DFT results

reaction Rh(acac) + HBr → RhH(acac)Br in the gas phase, acac: acetylacetonate / ωB97X-D3(BJ) / Br-H distance (reacting bond in the second reactant): 1.42 Å / Br-H Mayer bond order (reacting bond in the second reactant): 0.99 / Hirshfeld charge on the Br in the second reactant: -0.10 e